Relaxed structures from a DFT study of interstitial H near the interface of amorphous Al2O3 on bixbyite In2O3(001)

They can include metastable forms and reference structures, such as a clean host or a free molecule. Learned potentials proposed many of the starting structures, and made any amorphous part.

A periodic cell (Al44HIn48O138, charge +1), relaxed in r2SCAN:
231
Lattice="10.1571 0 0 0 10.1571 0 0 0 26.5713" pbc="T T T"
O 1.578 1.073 0.002
O 6.553 4.046 0.121
O 1.921 4.4 0.123
O 3.902 9.48 0.313
In 2.692 7.758 0.916
In 0.115 4.926 1.038
In 0.195 9.83 1.143
In 7.875 2.692 1.154
In 2.717 2.809 1.25
In 5.34 5.425 1.234
In 7.611 7.722 1.164
In 5.301 0.55 1.283
O 9.306 1.242 2.121
O 1.225 6.423 2.085
O 6.328 9.082 2.144
O 4.211 4.03 2.229
O 4.016 6.792 2.311
O 1.741 9.137 2.393
O 3.66 1.334 2.534
O 8.764 4.143 2.475
O 6.788 6.316 2.522
O 9.084 8.64 2.48
O 6.503 1.733 2.639
O 1.371 3.658 2.656
In 2.674 5.254 3.32
In 7.828 0.118 3.358
In 0.502 7.73 3.647
In 9.988 2.691 3.698
In 5.522 7.747 3.679
In 4.92 2.68 3.78
In 2.669 0.15 3.994
In 7.801 5.222 4.064
O 1.36 1.709 4.822
O 6.452 3.68 4.829
O 9.114 6.808 4.799
O 4.006 8.721 4.75
O 8.752 1.277 4.877
O 3.663 4.142 4.904
O 1.737 6.357 4.87
O 6.791 9.185 4.861
O 6.328 6.437 5.237
O 1.252 9.112 5.192
O 4.1 1.332 5.272
O 9.216 4.035 5.263
In 0.163 0.498 6.228
In 2.692 2.708 6.234
In 7.783 2.701 6.244
In 0.161 5.589 6.234
In 2.676 7.784 6.222
In 7.763 7.779 6.22
In 5.232 9.969 6.217
In 5.229 4.904 6.25
O 6.34 1.368 7.18
O 1.276 4.054 7.208
O 4.104 6.447 7.196
O 9.191 9.123 7.175
O 3.644 9.214 7.541
O 1.723 1.286 7.579
O 9.124 1.733 7.646
O 6.807 4.134 7.563
O 8.738 6.364 7.556
O 1.343 6.825 7.644
O 6.416 8.755 7.626
O 4.032 3.669 7.672
In 7.759 0.172 8.407
In 2.691 5.251 8.441
In 0.504 2.712 8.77
In 5.579 2.714 8.784
In 4.868 7.803 8.757
In 9.957 7.793 8.767
In 2.684 0.178 9.109
In 7.775 5.259 9.101
O 6.423 6.839 9.84
O 6.801 1.295 9.94
O 4.019 1.75 9.933
O 9.125 3.68 9.873
O 1.335 8.771 9.887
O 8.729 9.224 9.939
O 1.72 4.14 9.99
O 3.641 6.394 9.968
O 6.373 4.079 10.312
O 9.202 6.448 10.336
O 4.093 9.166 10.316
O 1.257 1.377 10.357
In 5.2 0.548 11.323
In 7.798 2.729 11.28
In 0.15 4.897 11.31
In 5.259 5.626 11.287
In 2.685 7.836 11.301
In 7.732 7.806 11.284
In 0.122 10.011 11.305
In 2.681 2.698 11.351
O 4.139 4.058 12.18
O 6.286 9.15 12.23
O 1.244 6.447 12.345
O 9.191 1.39 12.38
O 6.429 1.834 12.622
O 6.811 6.382 12.616
O 8.771 4.137 12.655
O 4.032 6.9 12.689
O 9.098 8.782 12.65
O 1.683 9.209 12.662
O 1.378 3.671 12.776
O 3.625 1.333 12.852
In 7.679 0.155 13.421
In 2.745 5.296 13.397
In 4.937 2.781 13.831
In 0.406 7.756 13.802
In 9.998 2.753 13.929
In 5.513 7.777 13.927
In 7.892 5.334 14.164
In 2.551 0.097 14.272
O 3.924 4.357 14.841
O 8.938 6.998 14.901
O 6.973 8.994 14.876
O 4.151 9.09 15.006
O 1.072 1.444 15.104
O 6.733 3.606 15.059
O 8.686 1.145 15.199
O 5.806 1.298 15.177
O 6.139 6.203 15.274
O 2.114 6.307 15.25
O 9.363 4.178 15.378
O 1.111 8.931 15.445
Al 7.266 2.038 15.773
Al 7.982 8.09 15.931
Al 4.769 0.215 16.056
Al 10.131 0.196 16.096
Al 5.982 4.75 16.21
O 3.349 1.228 16.313
Al 3.093 4.989 16.299
O 1.648 3.921 16.457
Al 1.711 7.369 16.652
Al 1.903 2.126 16.756
Al 0.087 4.804 16.754
O 9.119 9.072 16.914
O 4.635 4.101 17.163
O 0.18 6.53 17.253
O 7.442 4.892 17.362
O 7.031 7.65 17.351
O 0.604 1.105 17.543
O 7.332 2.102 17.543
O 5.633 10 17.516
O 3.039 6.26 17.597
O 1.429 8.568 18
Al 9.831 8.112 18.324
Al 8.003 3.523 18.399
O 9.779 3.982 18.373
Al 7.434 6.317 18.375
O 2.41 2.797 18.529
Al 5.853 8.45 18.453
Al 4.134 3.211 18.584
Al 6.534 0.878 18.691
O 4.184 8.222 18.958
O 5.915 6.478 19.225
Al 0.724 0.688 19.269
Al 3.82 6.405 19.285
Al 2.569 8.737 19.301
O 5.006 1.823 19.391
O 8.749 6.95 19.422
Al 1.074 3.571 19.457
O 6.807 9.43 19.563
O 9.717 9.497 19.621
O 6.896 3.913 19.702
O 4.183 4.56 19.71
O 2.423 0.26 19.781
O 7.7 1.456 20.036
O 2.196 7.242 20.139
O 0.259 2.155 20.193
O 1.794 4.688 20.635
Al 5.887 5.26 20.596
Al 8.196 9.839 20.637
Al 3.927 0.974 20.75
Al 6.459 2.553 20.906
O 4.374 6.322 21.201
Al 8.488 6.804 21.227
Al 1.553 6.283 21.446
O 3.075 2.377 21.516
Al 3.603 4.178 21.476
Al 9.239 2.265 21.571
O 5.529 1.181 21.738
O 7.243 5.697 21.689
O 5.414 3.91 21.78
O 7.843 8.384 21.792
O 3.708 9.447 21.787
O 9.085 0.536 22.011
O 9.994 6.158 21.957
O 7.742 2.974 22.088
Al 4.007 7.695 22.209
O 0.167 3.342 22.553
Al 1.843 2.738 22.843
O 2.368 7.269 22.786
O 1.431 0.858 22.89
O 2.766 4.391 23.048
Al 6.888 4.231 23.072
Al 2.896 10.131 23.174
Al 10.072 0.032 23.346
Al 9.922 4.929 23.334
Al 6.915 8.302 23.353
Al 5.713 1.162 23.482
O 5.197 7.76 23.526
O 0.13 8.536 23.935
O 6.893 10.018 24.003
O 4.096 0.802 24.14
O 8.407 4.688 24.123
O 6.123 2.718 24.156
O 6.102 5.395 24.161
O 7.942 7.387 24.429
O 0.93 5.709 24.466
Al 1.726 7.396 24.496
O 1.715 2.853 24.633
O 2.388 9.374 24.718
O 9.484 0.987 24.777
Al 4.845 6.37 24.927
Al 2.408 4.566 24.964
H 1.471 9.407 25.047
Al 7.488 5.787 25.259
Al 7.905 0.346 25.405
O 3.197 6.901 25.418
Al 9.413 7.796 25.408
O 4.171 4.613 25.478
Al 0.447 2.158 25.622
Al 5.33 3.278 25.616
Al 3.285 0.562 25.806
O 0.894 8.009 26.231
O 6.059 6.743 26.292
O 8.619 9.154 26.34
O 4.239 2.025 26.435
O 6.925 1.19 26.527
O 9.565 3.176 26.543
O 8.814 6.335 26.514

A periodic cell (Al44HIn48O138, charge +1), relaxed in r2SCAN:
231
Lattice="10.1571 0 0 0 10.1571 0 0 0 26.5713" pbc="T T T"
O 9.586 3.165 0.006
O 6.593 4.051 0.1
O 1.942 4.519 0.174
O 3.857 9.416 0.342
In 0.105 4.926 1.056
In 2.686 7.784 1.061
In 7.868 2.701 1.161
In 2.716 2.827 1.194
In 5.312 5.406 1.188
In 7.582 7.744 1.152
In 0.148 9.916 1.218
In 5.26 0.557 1.279
O 1.196 6.475 2.089
O 6.29 9.093 2.145
O 9.265 1.288 2.168
O 4.201 4.025 2.223
O 4.008 6.767 2.344
O 1.701 9.182 2.448
O 3.629 1.344 2.535
O 8.754 4.164 2.484
O 6.762 6.321 2.498
O 9.045 8.675 2.494
O 6.476 1.742 2.637
O 1.359 3.659 2.643
In 2.652 5.241 3.326
In 7.779 0.14 3.381
In 9.976 2.719 3.722
In 5.512 7.747 3.684
In 0.464 7.758 3.677
In 4.896 2.686 3.776
In 2.656 0.174 4.022
In 7.771 5.234 4.058
O 3.988 8.725 4.749
O 1.339 1.726 4.838
O 6.432 3.684 4.829
O 9.086 6.817 4.804
O 8.731 1.288 4.892
O 3.643 4.145 4.908
O 1.711 6.362 4.864
O 6.766 9.187 4.871
O 6.311 6.441 5.236
O 1.237 9.122 5.219
O 4.086 1.341 5.282
O 9.191 4.05 5.269
In 0.142 0.507 6.243
In 2.677 2.716 6.247
In 0.142 5.596 6.24
In 2.662 7.785 6.223
In 7.742 7.782 6.231
In 5.213 9.972 6.228
In 7.763 2.708 6.252
In 5.212 4.906 6.253
O 6.323 1.372 7.186
O 1.258 4.059 7.211
O 4.089 6.45 7.195
O 9.171 9.127 7.18
O 3.629 9.215 7.543
O 1.71 1.29 7.585
O 6.79 4.14 7.566
O 8.722 6.368 7.559
O 1.327 6.827 7.644
O 6.399 8.758 7.632
O 9.107 1.74 7.655
O 4.018 3.675 7.677
In 7.744 0.176 8.415
In 2.675 5.256 8.446
In 0.492 2.714 8.777
In 5.565 2.717 8.791
In 4.855 7.803 8.762
In 9.943 7.798 8.772
In 2.672 0.178 9.114
In 7.763 5.261 9.107
O 6.413 6.84 9.841
O 6.789 1.298 9.944
O 4.007 1.748 9.933
O 9.113 3.683 9.875
O 1.325 8.771 9.885
O 8.718 9.226 9.942
O 1.709 4.14 9.991
O 3.631 6.395 9.967
O 6.364 4.079 10.314
O 9.191 6.449 10.336
O 4.084 9.166 10.316
O 1.246 1.377 10.36
In 5.19 0.546 11.326
In 7.79 2.729 11.284
In 0.14 4.897 11.312
In 5.252 5.627 11.291
In 2.678 7.836 11.301
In 7.723 7.806 11.288
In 0.115 10.01 11.309
In 2.672 2.695 11.353
O 4.133 4.054 12.173
O 6.278 9.149 12.23
O 1.238 6.446 12.334
O 9.183 1.39 12.38
O 6.421 1.832 12.621
O 6.806 6.38 12.617
O 8.762 4.135 12.656
O 4.027 6.897 12.687
O 9.092 8.78 12.651
O 1.68 9.209 12.656
O 1.368 3.669 12.772
O 3.62 1.33 12.85
In 7.671 0.155 13.421
In 2.737 5.291 13.388
In 4.934 2.776 13.833
In 0.404 7.75 13.797
In 9.992 2.751 13.932
In 5.508 7.768 13.932
In 7.887 5.33 14.169
In 2.549 0.093 14.273
O 3.911 4.342 14.828
O 8.937 6.995 14.898
O 6.971 8.988 14.871
O 4.148 9.08 15.008
O 1.072 1.446 15.104
O 6.735 3.594 15.063
O 8.685 1.141 15.196
O 5.804 1.288 15.173
O 2.099 6.3 15.229
O 6.126 6.183 15.269
O 9.37 4.182 15.376
O 1.107 8.932 15.428
Al 7.263 2.026 15.779
Al 7.991 8.097 15.923
Al 4.77 0.206 16.056
Al 10.135 0.197 16.095
Al 5.99 4.737 16.219
O 3.347 1.215 16.309
Al 3.099 4.98 16.286
O 1.654 3.918 16.46
Al 1.722 7.368 16.633
Al 1.906 2.121 16.758
Al 0.096 4.802 16.754
O 9.124 9.073 16.909
O 4.637 4.083 17.156
O 0.195 6.53 17.251
O 7.037 7.642 17.331
O 7.455 4.88 17.357
O 0.602 1.107 17.545
O 7.34 2.091 17.548
O 5.645 9.998 17.51
O 3.069 6.269 17.555
O 1.439 8.589 17.961
Al 9.845 8.113 18.313
Al 8.015 3.513 18.4
O 9.789 3.975 18.371
Al 7.447 6.313 18.356
Al 5.87 8.446 18.441
O 2.415 2.782 18.528
Al 4.139 3.199 18.586
Al 6.538 0.866 18.7
O 4.203 8.225 18.944
O 5.924 6.462 19.195
Al 0.727 0.683 19.272
Al 3.837 6.403 19.251
Al 2.583 8.742 19.26
O 5.006 1.81 19.392
O 8.753 6.951 19.405
Al 1.079 3.551 19.457
O 6.83 9.412 19.554
O 9.732 9.486 19.621
O 6.905 3.897 19.698
O 4.187 4.554 19.703
O 2.423 0.254 19.782
O 7.702 1.433 20.045
O 2.193 7.21 20.027
O 0.26 2.146 20.202
O 1.798 4.671 20.625
Al 5.892 5.25 20.577
Al 8.214 9.841 20.645
Al 3.92 0.984 20.772
Al 6.48 2.542 20.91
O 4.396 6.332 21.162
Al 8.475 6.808 21.206
Al 1.519 6.282 21.333
O 3.079 2.398 21.539
Al 3.612 4.19 21.486
Al 9.287 2.258 21.619
O 5.535 1.186 21.741
O 7.242 5.696 21.675
O 5.429 3.907 21.774
O 7.839 8.386 21.789
O 3.72 9.464 21.78
O 9.985 6.157 21.91
O 9.14 0.517 22.035
O 7.769 2.966 22.088
Al 4.025 7.707 22.156
O 0.203 3.361 22.575
O 2.35 7.275 22.613
Al 1.889 2.778 22.919
O 1.466 0.894 22.97
Al 6.893 4.22 23.061
O 2.812 4.434 23.082
Al 2.905 10.087 23.208
Al 9.923 4.957 23.325
Al 6.9 8.3 23.339
Al 10.127 0.03 23.401
Al 5.694 1.158 23.484
O 5.185 7.744 23.504
O 0.119 8.499 23.956
O 6.871 10.01 24.004
O 4.077 0.831 24.145
O 8.408 4.684 24.117
O 6.09 5.372 24.146
O 6.134 2.704 24.16
Al 1.764 7.473 24.269
O 7.908 7.363 24.411
O 0.859 5.834 24.45
O 2.446 9.215 24.647
O 1.703 2.974 24.696
O 9.47 0.994 24.79
Al 4.84 6.352 24.89
Al 2.441 4.75 25.016
O 3.104 6.711 25.242
Al 7.471 5.761 25.256
Al 7.887 0.348 25.398
Al 9.372 7.772 25.364
Al 0.448 2.17 25.607
Al 5.346 3.222 25.638
O 4.22 4.586 25.594
Al 3.226 0.439 25.759
H 1.316 8.897 25.775
O 6.037 6.749 26.273
O 8.591 9.141 26.318
O 4.227 1.956 26.437
O 0.88 8.228 26.372
O 6.916 1.194 26.534
O 8.835 6.363 26.507
O 1.561 1.057 26.556

A periodic cell (Al44HIn48O138, charge +1), relaxed in r2SCAN:
231
Lattice="10.1571 0 0 0 10.1571 0 0 0 26.5713" pbc="T T T"
O 6.55 4.062 0.131
O 1.931 4.471 0.149
O 3.867 9.513 0.23
In 2.651 7.754 0.931
In 0.101 4.95 1.042
In 0.199 9.819 1.101
In 7.869 2.697 1.153
In 5.332 5.442 1.236
In 7.598 7.735 1.16
In 5.276 0.556 1.262
In 2.708 2.853 1.257
O 9.308 1.242 2.099
O 1.204 6.435 2.113
O 6.3 9.092 2.127
O 4.207 4.052 2.243
O 4.002 6.811 2.306
O 1.735 9.154 2.39
O 3.647 1.344 2.518
O 8.754 4.149 2.477
O 6.779 6.332 2.524
O 9.073 8.651 2.47
O 6.491 1.736 2.628
O 1.361 3.673 2.664
In 7.822 0.126 3.341
In 2.664 5.27 3.334
In 9.979 2.694 3.691
In 0.486 7.752 3.654
In 5.514 7.759 3.679
In 4.917 2.686 3.775
In 2.661 0.162 3.989
In 7.794 5.232 4.064
O 3.998 8.732 4.749
O 1.354 1.72 4.82
O 6.446 3.688 4.826
O 9.106 6.817 4.801
O 6.787 9.194 4.85
O 8.745 1.284 4.867
O 3.657 4.15 4.907
O 1.729 6.373 4.879
O 6.321 6.447 5.237
O 1.247 9.124 5.192
O 4.094 1.341 5.264
O 9.211 4.043 5.261
In 0.156 0.509 6.225
In 2.687 2.717 6.233
In 7.779 2.709 6.239
In 0.155 5.597 6.235
In 2.671 7.796 6.225
In 7.757 7.789 6.218
In 5.229 9.978 6.212
In 5.224 4.912 6.251
O 6.336 1.376 7.177
O 1.272 4.062 7.209
O 4.1 6.456 7.197
O 9.187 9.132 7.173
O 3.643 9.224 7.54
O 1.72 1.293 7.577
O 9.121 1.742 7.642
O 6.804 4.141 7.562
O 8.734 6.374 7.556
O 1.339 6.833 7.647
O 6.412 8.764 7.621
O 4.028 3.676 7.673
In 7.756 0.18 8.405
In 2.688 5.259 8.441
In 0.503 2.718 8.769
In 5.578 2.721 8.783
In 4.868 7.81 8.756
In 9.954 7.802 8.767
In 2.683 0.185 9.109
In 7.774 5.265 9.101
O 6.423 6.847 9.839
O 6.801 1.302 9.939
O 4.019 1.755 9.933
O 9.125 3.686 9.873
O 1.335 8.777 9.887
O 8.727 9.232 9.938
O 1.72 4.146 9.99
O 3.642 6.4 9.968
O 6.374 4.085 10.312
O 9.202 6.454 10.336
O 4.094 9.172 10.315
O 1.257 1.384 10.357
In 5.202 0.553 11.322
In 7.8 2.734 11.28
In 0.152 4.903 11.31
In 5.261 5.633 11.287
In 2.687 7.841 11.3
In 7.733 7.812 11.284
In 0.124 10.016 11.305
In 2.683 2.703 11.351
O 4.143 4.062 12.179
O 6.288 9.156 12.231
O 1.247 6.452 12.344
O 9.193 1.396 12.381
O 6.432 1.838 12.622
O 6.814 6.386 12.616
O 9.1 8.787 12.649
O 8.774 4.141 12.656
O 4.035 6.905 12.69
O 1.686 9.215 12.661
O 1.381 3.675 12.776
O 3.629 1.338 12.853
In 7.681 0.16 13.423
In 2.748 5.299 13.396
In 4.943 2.784 13.833
In 0.409 7.761 13.799
In 10.003 2.756 13.931
In 5.518 7.779 13.928
In 7.897 5.337 14.165
In 2.558 0.099 14.273
O 3.926 4.356 14.838
O 8.945 7.001 14.901
O 6.979 8.995 14.876
O 4.159 9.093 15.009
O 1.08 1.447 15.107
O 6.743 3.607 15.064
O 8.694 1.147 15.2
O 5.814 1.301 15.18
O 2.118 6.306 15.249
O 6.144 6.202 15.274
O 9.373 4.181 15.38
O 1.117 8.933 15.443
Al 7.275 2.039 15.779
Al 7.99 8.095 15.93
Al 4.779 0.217 16.06
Al 10.139 0.198 16.097
Al 5.994 4.752 16.215
O 3.358 1.228 16.32
Al 3.102 4.99 16.297
O 1.658 3.921 16.462
Al 1.718 7.368 16.65
Al 1.911 2.126 16.759
Al 0.098 4.804 16.758
O 9.126 9.075 16.915
O 4.645 4.101 17.163
O 0.187 6.531 17.256
O 7.04 7.649 17.349
O 7.455 4.892 17.365
O 0.61 1.107 17.546
O 5.65 10.004 17.516
O 7.351 2.101 17.551
O 3.051 6.261 17.593
O 1.436 8.571 17.994
Al 9.838 8.114 18.324
Al 8.018 3.526 18.403
O 9.793 3.981 18.378
Al 7.444 6.318 18.374
O 2.42 2.794 18.535
Al 5.866 8.454 18.451
Al 4.144 3.21 18.582
Al 6.554 0.875 18.697
O 4.197 8.225 18.948
O 5.922 6.471 19.218
Al 0.731 0.687 19.272
Al 3.835 6.405 19.279
Al 2.581 8.736 19.291
O 5.016 1.819 19.385
O 8.754 6.953 19.424
Al 1.085 3.566 19.465
O 6.826 9.426 19.564
O 9.729 9.495 19.625
O 6.91 3.909 19.706
O 4.191 4.555 19.714
O 2.429 0.258 19.779
O 7.713 1.446 20.054
O 2.209 7.235 20.119
O 0.27 2.151 20.204
O 1.807 4.68 20.645
Al 5.892 5.258 20.595
Al 3.943 0.979 20.732
Al 8.215 9.84 20.652
Al 6.482 2.556 20.914
O 4.393 6.326 21.193
Al 8.488 6.808 21.229
Al 1.549 6.284 21.425
O 3.076 2.359 21.53
Al 3.609 4.17 21.483
Al 9.266 2.256 21.598
O 5.538 1.196 21.743
O 7.246 5.697 21.689
O 5.425 3.908 21.782
O 7.84 8.388 21.799
O 3.747 9.451 21.758
O 9.994 6.152 21.944
O 9.137 0.523 22.033
O 7.764 2.974 22.097
Al 3.996 7.688 22.201
O 0.192 3.338 22.575
O 2.361 7.237 22.758
Al 1.871 2.744 22.888
O 1.471 0.852 23.002
Al 2.967 0 23.142
Al 6.905 4.242 23.071
O 2.796 4.379 23.067
Al 9.939 4.94 23.337
Al 10.107 0.025 23.401
Al 6.905 8.312 23.355
Al 5.714 1.201 23.486
O 5.18 7.768 23.535
O 0.142 8.522 23.941
O 6.863 10.031 24.005
O 4.072 0.92 24.14
O 8.419 4.706 24.121
O 6.146 2.744 24.166
O 6.11 5.402 24.159
O 7.938 7.406 24.432
O 0.93 5.744 24.467
Al 1.681 7.486 24.471
O 2.636 9.177 24.579
O 1.704 2.901 24.672
O 9.456 1.004 24.786
Al 4.843 6.354 24.927
Al 2.398 4.62 24.979
H 3.428 8.729 24.955
Al 7.493 5.805 25.254
Al 7.883 0.355 25.403
O 3.194 6.918 25.412
Al 9.417 7.81 25.417
O 4.172 4.636 25.486
Al 0.421 2.174 25.616
Al 5.335 3.303 25.618
Al 3.229 0.665 25.797
O 6.052 6.754 26.289
O 0.885 8.023 26.263
O 8.598 9.164 26.334
O 4.225 2.073 26.447
O 1.564 1.089 26.543
O 6.901 1.205 26.52
O 9.561 3.2 26.55
O 8.807 6.347 26.517

A periodic cell (Al44HIn48O138, charge +1), relaxed in r2SCAN:
231
Lattice="10.1571 0 0 0 10.1571 0 0 0 26.5713" pbc="T T T"
O 9.613 3.116 0.034
O 6.557 3.974 0.151
O 1.954 4.543 0.187
O 3.915 9.386 0.328
In 2.632 7.716 0.944
In 0.094 4.916 1.057
In 7.566 7.693 1.145
In 7.87 2.641 1.168
In 2.807 2.914 1.201
In 5.319 5.397 1.179
In 0.089 9.715 1.193
In 5.26 0.521 1.309
O 9.286 1.19 2.13
O 1.173 6.415 2.14
O 6.299 9.056 2.151
O 4.244 4.029 2.263
O 3.983 6.757 2.292
O 1.699 9.135 2.407
O 3.611 1.346 2.503
O 8.758 4.107 2.483
O 6.754 6.282 2.507
O 9.015 8.577 2.525
O 1.385 3.619 2.632
O 6.478 1.698 2.654
In 2.652 5.24 3.338
In 7.791 0.089 3.384
In 9.989 2.668 3.694
In 0.472 7.713 3.694
In 5.494 7.712 3.672
In 4.908 2.66 3.793
In 2.643 0.144 3.986
In 7.78 5.201 4.057
O 3.979 8.703 4.735
O 1.344 1.695 4.829
O 6.439 3.661 4.834
O 9.088 6.778 4.82
O 8.738 1.259 4.878
O 3.645 4.123 4.911
O 1.721 6.336 4.893
O 6.759 9.156 4.871
O 6.307 6.416 5.231
O 1.236 9.099 5.205
O 4.079 1.309 5.26
O 9.207 4.014 5.258
In 0.145 0.484 6.238
In 2.676 2.693 6.241
In 7.773 2.687 6.246
In 2.662 7.771 6.23
In 7.738 7.756 6.231
In 5.213 9.95 6.218
In 5.215 4.888 6.256
In 0.14 5.566 6.25
O 6.322 1.354 7.175
O 1.263 4.037 7.214
O 4.093 6.435 7.199
O 9.17 9.106 7.175
O 3.63 9.203 7.54
O 1.71 1.272 7.58
O 9.111 1.72 7.65
O 6.797 4.121 7.565
O 8.722 6.35 7.564
O 6.399 8.741 7.63
O 4.019 3.655 7.673
O 1.327 6.81 7.651
In 7.742 0.159 8.409
In 2.679 5.241 8.446
In 0.492 2.7 8.776
In 5.569 2.704 8.786
In 4.855 7.792 8.764
In 9.944 7.785 8.772
In 2.675 0.17 9.113
In 7.761 5.249 9.109
O 6.414 6.833 9.843
O 6.791 1.288 9.939
O 4.008 1.742 9.931
O 9.115 3.674 9.873
O 1.326 8.765 9.885
O 8.719 9.218 9.938
O 1.708 4.132 9.99
O 3.63 6.387 9.969
O 6.361 4.071 10.313
O 9.191 6.442 10.338
O 4.086 9.16 10.315
O 1.25 1.371 10.357
In 5.19 0.544 11.326
In 7.791 2.724 11.282
In 0.142 4.893 11.312
In 5.252 5.624 11.292
In 2.677 7.832 11.303
In 7.725 7.803 11.288
In 0.115 10.006 11.307
In 2.673 2.693 11.352
O 4.131 4.055 12.173
O 6.28 9.149 12.229
O 1.235 6.447 12.341
O 9.185 1.389 12.376
O 6.421 1.833 12.62
O 6.805 6.381 12.617
O 9.094 8.78 12.65
O 8.761 4.136 12.654
O 4.028 6.899 12.688
O 1.681 9.21 12.657
O 3.62 1.333 12.848
O 1.368 3.67 12.77
In 7.674 0.157 13.419
In 2.735 5.295 13.391
In 4.932 2.784 13.831
In 0.407 7.758 13.804
In 9.99 2.757 13.931
In 5.506 7.778 13.931
In 7.89 5.34 14.165
In 2.546 0.102 14.272
O 3.902 4.346 14.828
O 8.937 7.005 14.901
O 6.972 8.997 14.872
O 4.149 9.096 15.005
O 1.073 1.458 15.101
O 6.733 3.613 15.055
O 8.686 1.155 15.191
O 5.804 1.303 15.17
O 2.118 6.323 15.238
O 6.128 6.201 15.27
O 9.369 4.192 15.375
O 1.109 8.947 15.435
Al 7.264 2.046 15.765
Al 7.989 8.106 15.928
Al 4.767 0.222 16.054
Al 10.136 0.212 16.094
Al 6.001 4.757 16.219
O 3.348 1.236 16.309
Al 3.1 5 16.289
O 1.652 3.937 16.452
Al 1.726 7.381 16.647
Al 1.907 2.144 16.754
Al 0.094 4.819 16.753
O 9.124 9.089 16.909
O 4.641 4.116 17.154
O 0.193 6.547 17.247
O 7.037 7.655 17.34
O 7.461 4.901 17.358
O 0.604 1.13 17.541
O 7.332 2.121 17.531
O 5.641 10.007 17.506
O 3.05 6.273 17.582
O 1.445 8.595 17.979
Al 9.848 8.132 18.315
Al 8.022 3.527 18.399
O 9.794 4 18.376
Al 7.449 6.328 18.368
Al 5.866 8.458 18.45
O 2.418 2.822 18.529
Al 4.142 3.235 18.582
Al 6.537 0.889 18.679
O 4.194 8.237 18.944
O 5.933 6.5 19.223
Al 0.731 0.718 19.269
Al 3.819 6.424 19.277
Al 2.582 8.766 19.285
O 5.008 1.841 19.369
O 8.763 6.969 19.407
Al 1.093 3.599 19.467
O 6.824 9.443 19.551
O 9.735 9.517 19.61
O 6.915 3.943 19.695
O 4.197 4.581 19.71
O 2.427 0.288 19.777
O 7.712 1.474 19.999
O 2.196 7.253 20.09
O 0.28 2.185 20.204
Al 5.897 5.285 20.593
Al 8.214 9.87 20.621
Al 3.942 1.011 20.745
O 1.816 4.71 20.655
Al 6.5 2.577 20.882
O 4.38 6.342 21.195
Al 8.494 6.826 21.208
Al 1.548 6.323 21.414
Al 3.622 4.217 21.495
Al 9.31 2.298 21.613
O 3.097 2.41 21.551
O 5.572 1.205 21.695
O 7.25 5.726 21.693
O 3.74 9.475 21.747
O 5.442 3.926 21.777
O 7.859 8.408 21.778
O 9.994 6.177 21.929
O 9.133 0.555 21.992
O 7.784 2.99 22.069
Al 4.006 7.718 22.203
O 0.217 3.384 22.596
O 2.352 7.299 22.724
Al 1.905 2.8 22.932
O 1.453 0.921 22.981
Al 6.911 4.229 23.061
O 2.825 4.442 23.102
Al 2.918 10.135 23.147
Al 9.944 4.991 23.343
Al 6.929 8.286 23.329
Al 10.095 0.044 23.351
Al 5.755 1.177 23.429
O 5.212 7.737 23.517
O 0.128 8.566 23.948
O 6.876 9.998 23.982
O 4.133 0.879 24.062
O 8.427 4.681 24.121
O 6.175 2.707 24.154
O 6.108 5.367 24.162
O 7.961 7.373 24.409
Al 1.76 7.606 24.45
O 0.872 5.848 24.481
O 2.577 9.252 24.595
O 9.391 1.022 24.719
O 1.696 2.985 24.72
Al 4.859 6.361 24.896
Al 2.435 4.785 25.019
Al 7.503 5.79 25.233
O 3.143 6.733 25.317
Al 7.869 0.314 25.392
Al 9.454 7.754 25.389
Al 0.366 2.183 25.499
Al 5.352 3.208 25.622
O 4.222 4.571 25.594
Al 3.423 0.359 25.662
H 1.297 10.134 25.704
O 1.441 0.782 26.262
O 6.065 6.738 26.27
O 0.892 8.062 26.296
O 8.601 9.121 26.323
O 4.194 1.928 26.407
O 6.89 1.149 26.532
O 8.81 6.317 26.517
